DFT results

According to HSE, La substituting for Ni at the NiSi(100)/Si(111) interface (1.3 x 10^14 cm^-2) (remark: another sort of site lies lower; the contact is strongly strained; an idealized interface; the same calculation in r2SCAN failed its lab check) has an energy change on moving the impurity from the main interface site to a substitutional site in the second atomic layer of Si of -0.86 eV, a relative energy of the impurity substituting for Ni at the interface, referenced to the main interface site of -0.02 eV, a relative energy for Ni-site substitution in the fourth NiSi atomic layer (main interface site = 0) of 0.00 eV and an energy change on moving the impurity from the main interface site to the Ni site in the bulk of NiSi of 2.43 eV.

At the r2SCAN+rVV10 level, HoHg (100) [Pm-3m] on FePt (100) [P4/mmm] shows a work of separation W_sep of 5.11 J/m2, a minimum atom–atom distance between film and substrate of 2.70 Å and a contact potential difference (CPD) of -1.34 eV.

At the r²SCAN level, a film of ZrRuSi on Ge (111) shows an energy per unit interface area of 0.65 J/m2.

According to HSE06 with spin–orbit coupling, the InAlAs (6.25% In)/GaAsSb (25% Sb) heterojunction grown on In0.125Ga0.875As(001) has a conduction band offset ΔEc (positive if lower in In0.0625Al0.9375As) of -0.190 eV, a valence band offset ΔEv (positive if lower in GaAs0.75Sb0.25) of -0.861 eV, a calculated Eg(In0.0625Al0.9375As) of 1.954 eV and a calculated Eg(GaAs0.75Sb0.25) of 0.903 eV.